r2SCAN+rVV10 run on free-standing (101) slab of tetragonal (P42/nmc) Hf0.5Zr0.5O2 with 6 cation layers, indexed on a 3.6 × 3.6 × 5.2 Å cell, Hf and Zr in alternate planes, bare, doped with 1 N for O and 1 F for O per 45 Å² cell, dopants in the outermost cation layer (remark: not checked against measurements; the doped film is only metastable) finished: shortest nitrogen–fluorine distance = 4.28 Å, mean bond-vector change far from the dopant atoms = 0.01 Å
HSE06 hybrid DFT run on carbon [Fd-3m], substitutional Al next to substitutional Sn, charge 0, spin 1/2, about Cs symmetry, nucleus: C with 4 C at 1.50 to 1.62 Å and 1 Al at 2.11 Å, 2.98 Å from the atom with the most spin, mean of 2 alike finished: principal ¹³C hyperfine coupling constant of smallest magnitude = -12.5 MHz, ¹³C hyperfine tensor eigenvalue with the second-largest absolute value = -15.5 MHz, largest-magnitude principal value of the ¹³C hyperfine tensor = -16.5 MHz, core spin-polarisation contribution to the ¹³C Fermi contact term = 1.09 MHz
r2SCAN+rVV10 run on 2×1-reconstructed (100) face of germanium with each row consisting of identically oriented SH–Ge–Ge–H dimers, band of the antisymmetric deformation of CH3 bonded to N (12 modes per cell) at the reacting site after the step S-H* + Hf(NMe2)4 → S-Hf(NMe2)3* + HNMe2, cell covering 1.3 square nanometres (remark: not checked against measurements; the product may have lower forms) finished: IR intensity per cell from the dynamic dipole normal to the surface = 23 km/mol
HSE06 on r2SCAN+rVV10 geometries run on Y/Ta co-doped orthorhombic Pbcn Hf0.5Zr0.5O2 with 6.25% Y and 6.25% Ta on the cation sites, lattice-matched to the polar phase's (001) plane under -2% biaxial strain, own minimum-energy orientation, cation disorder from a single Hf14Zr14Y2Ta2O64 SQS (remark: not checked against measurements) finished: highest occupied state relative to that of the polar Pca2_1 film (anion alignment) = -0.37 eV, ΔEC relative to the polar Pca21 film (aligned at the anions) = 0.15 eV
PBE0-D3(BJ)/SMD//B3LYP-D4 run on F⁻-induced Mo–O bond scission in the MoO3 model cluster MoO2(OH)-OMoO2OH in water, no further explicit solvent waters, etchant at 1 M, metal binds the new group first (remark: this method missed its lab check; includes the metal's uptake of water; the metal may hold too few waters; with so few waters the separated reactants lie too high, so the etchant seems too reactive; forms with a further bridge, which can be much lower, were left out) finished: complexation free energy at 25 °C (reactant complex minus separated reactants) = -96.8 kJ mol⁻¹, relative Gibbs energy of TS1 (Mo-F bond forming and H transfer, 25 °C, separated reactants taken as zero) = -77.6 kJ mol⁻¹, Gibbs free energy of the intermediate (bond intact, new non-water ligand on the metal) relative to the separated reactants at 25 °C = -101.2 kJ mol⁻¹, relative free energy of the product complex (PC) at 25 °C, with the sum of the isolated reactants set to zero = -98.1 kJ mol⁻¹
r2SCAN-D4 on a saddle from the learned potential OrbMol-v2 run on gas-phase oxidative addition NbHCp2 + H2O → NbH2Cp2(OH) (remark: not checked against measurements; DFT didn't confirm this saddle) finished: triplet-path TS energy relative to the isolated reactants (electronic, no ZPE) = 210.5 kJ mol⁻¹
LAK on r2SCAN geometries run on a-InGaZnO (In:Ga:Zn = 3:1:2), O atom (bonded to 1 In, 1 Ga and 2 Zn; 2.65 Å from the defect) at an O vacancy (charge +2; the missing O was bonded to 3 In; nearest metals In at 2.5 Å, In at 2.6 Å, In at 3.0 Å, Zn at 3.2 Å and Zn at 3.4 Å) (remark: such values missed their lab check; a learned potential made the glass; the sign means little, as η is near 1) finished: ¹⁷O quadrupolar coupling constant C_Q = -3.69 MHz
GGA-PBEsol run on a-Si3N4 with NH2 and NH surface densities of 4.3 and 4.3 nm⁻², band of the rock of CH3 bonded to Si (the highest in wavenumber of 4 such; 3 modes per cell) at the reacting site after the step N-H* + SiMe3(NMe2) → N-SiMe3* + HNMe2, cell covering 1.2 square nanometres (remark: such values missed their lab check in r2SCAN+rVV10; one small patch, and a learned potential made the glass; the product may have lower forms) finished: mean harmonic wavenumber weighted by IR intensity = 828 cm^-1
DD-PBE0 run on an O vacancy holding one H in amorphous In-Y oxide (In:Y = 5:1), mean over sites, Fermi level at the conduction band minimum, against ½O2 and ½H2 (remark: a learned potential made the glass; not checked against measurements; some of its traps are shallow in r2SCAN, and may ionise in a larger cell) finished: defect formation energy, q = -1 = 4.40 eV
HSE06 hybrid DFT run on carbon on the oxygen site with added fluorine near the interface of a-Al2O3 on a-InGaZnO4, in the amorphous InGaZnO4, 1.2 Å away from interface 1 (remark: one site in one model; includes a wider rearrangement of the stack; the defect moves or rebonds away from this site; its depth differs with its charge; not checked against measurements) finished: dissociation energy for release of a free F atom, defect charge q = +1 in both initial and final states = 4.02 eV
r2SCAN+rVV10 + harmonic transition-state theory on rescaled rev-vdW-DF2 geometries and vibrations run on outward diffusion of C at the Mo(111) surface, 1.9 C atoms/nm², from its most stable site up to 2.15 Å deep to that on the surface (remark: the same calculation in rev-vdW-DF2 missed its lab check) finished: base-10 logarithm of the rate constant in s⁻¹ at 200 °C = -3.1, base-10 logarithm of the rate constant in s⁻¹ at 300 °C = -0.3, base-10 logarithm of the rate constant in s⁻¹ at 400 °C = 1.7
r2SCAN meta-GGA run on iridium dioxide [P42/mnm], interstitial Ar diffusion, at the highest-energy transition state for diffusion along [001], Ar coordinated by 8 O and 4 Ir finished: shortest Ar-O interatomic distance = 2.30 Å, shortest Ar-Ir interatomic distance = 2.51 Å, distance between the Ar atom and the closest O site of the perfect lattice = 1.82 Å, site-to-site distance d for the Ar jump = 1.59 Å
r2SCAN meta-GGA run on TiB2 [P6/mmm], F trapped at a vacancy of B, F next to 3 Ti and 4 B (remark: rough, from a coarse k-mesh) finished: defect relaxation volume = 7.6 Å^3
rev-vdW-DF2 run on C/Co(0001) (ferromagnetic), C at 2.1 at./nm², strongest binding site (remark: this method missed its lab check on pure metals) finished: C adatom binding energy (gas reference: CH4 − 2 H2, exothermic negative) = 1.89 eV
RPBE//rev-vdW-DF2 run on the reaction AlI3* → AlI2* + I* on Al/Ir-terminated IrAl(110) precovered with 2.9 CH2CHCH2 per nm², 1.02 nm² cell (remark: the saddle has no imaginary mode on a rigid slab) finished: transition-state energy relative to the adsorbed reactant = 0.41 eV, ETS relative to the gas-phase reactant = -0.21 eV, transition-state destabilization relative to the clean surface, both energies referenced to the gas (positive = less stable) = 1.69 eV
r2SCAN molecular dynamics run on fluorinated bixbyite In2O3(111), with 10.1 F per nm², recoil ejection of InF from the surface, one trajectory at a recoil energy of 11.77 eV, collective outward-normal kick to InF including bridging ligands, 2 In-O, 3 In-F and 1 F-In surface bonds, In 1.32 Å below the highest atom, 1.78 nm² cell, 0 K, departing species defined as the kicked atoms and any ligands hanging on them, excluding any that split off finished: total on-site magnetic moment of the departing fragment's atoms at 14.14 fs = 0.00 μ_B, total on-site magnetic moment of the departing fragment's atoms at 26.03 fs = 0.00 μ_B, total on-site magnetic moment of the departing fragment's atoms at 41.62 fs = 0.00 μ_B, total on-site magnetic moment of the departing fragment's atoms at 57.14 fs = 0.00 μ_B, total on-site magnetic moment of the departing fragment's atoms at 75.17 fs = 0.00 μ_B, total on-site magnetic moment of the departing fragment's atoms at 95.58 fs = 0.00 μ_B
PBE0-D3(BJ)/SMD//B3LYP-D4 run on the aqueous cleavage of the Ge-S bond of Ge(OH)3-SGeH3 (a cluster model of sulfur-passivated germanium) by HF, 3 further explicit waters, etchant at 1 mol/L, associative path (remark: this method missed its lab check; no saddle was found, so a constrained structure stands in for it) finished: ΔG(separated reactants → Ge-S cleavage TS3) at 25 °C = 66.0 kJ mol⁻¹
HSE06 on r2SCAN geometries run on Ga2O3 (amorphous), H atom (neighbours Ga at 1.49 Å (which has 3 O); nearest O at 2.08 and 2.69 Å) at interstitial H (charge -1; as H on metal; nearest metals Ga at 1.5 Å, Ga at 2.5 Å, Ga at 2.8 Å, Ga at 3.2 Å and Ga at 3.4 Å) (remark: such values missed their lab check, which had only other elements; a learned potential made the glass; usually not the lowest form at this charge) finished: ²H quadrupole coupling C_Q (eQV_zz/h) = 0.095 MHz, asymmetry parameter of the nuclear quadrupole interaction = 0.06
rev-vdW-DF2 run on NiCl2* → NiCl* + Cl* on Si-terminated NiSi2(111) with 8.7 Cl nm⁻² preadsorbed, 1.15 nm² of surface per periodic cell (remark: this method missed its lab check on clean surfaces' barriers; the saddle has no imaginary mode on a rigid slab; the surface itself rearranges; any barrier to entering the layer is left out) finished: ETS relative to the gas-phase reactant = -0.38 eV
rev-vdW-DF2 run on cyclo[CCH2CH2CCHCH2CHCH] adsorbed on Ir(100) (remark: this method missed its lab check) finished: energy of formation from CH4(g) and H2(g) = 6.09 eV
r2SCAN meta-GGA run on amorphous In-Zn mixed oxide with a molar In-to-Zn ratio of 5:1, In atom (bonded to 6 O; 2.83 Å from the defect) at interstitial H (charge -1; as a hydroxyl; nearest metals In at 2.6 Å, In at 2.8 Å, In at 2.8 Å, In at 2.8 Å and In at 2.8 Å) (remark: such values missed their lab check, which had only other elements; a learned potential made the glass; it may ionize in a larger cell; metals trap two of the electrons, and in HSE06 such forms are almost never as stable as charge +1; includes a lasting rearrangement of the glass) finished: indium-115 quadrupolar coupling C_Q = -85 MHz, asymmetry parameter of the nuclear quadrupole interaction = 0.78
PBEsol on HSE06 geometries run on baddeleyite-type hafnium dioxide, S replacing O next to Ta replacing Hf, charge -1, spin 1, on the O site with 3 Hf at a mean 2.08 Å, about C1 symmetry, nucleus: Hf with 6 O at 2.04 to 2.34 Å and 1 S at 2.37 Å, 4.41 Å from the atom with the most spin finished: spin density integrated over the atom's Voronoi cell = 0.033 electrons
GGA-PBEsol run on Sr-Sn co-doped h-BN-like GaN (4.17% Sr, 4.17% Sn of cation sites), constrained to be planar, fully relaxed Ga44Sr2Sn2N48 supercell, one special quasi-random structure (remark: not checked against measurements) finished: lattice constant a = 3.363 Å, c-axis lattice parameter = 4.745 Å
r2SCAN meta-GGA run on Sr-doped polar orthorhombic Hf0.75Zr0.25O2 (Pca2₁) with Sr on 6.25% of cation sites and charge-compensating vacancies on 3.12% of O sites, zero external stress, single Hf23Zr7Sr2O62 SQS cell, concerted ferroelectric switching by O migration across the cation layers via Pbcm (remark: not checked against measurements) finished: ferroelectric switching barrier = 144.2 meV per formula unit, relative energy of the reversed state (initial state = 0, dopants not redistributed) = -3.4 meV per formula unit, spontaneous polarization Ps (half the switched charge along c) = 63.8 μC/cm2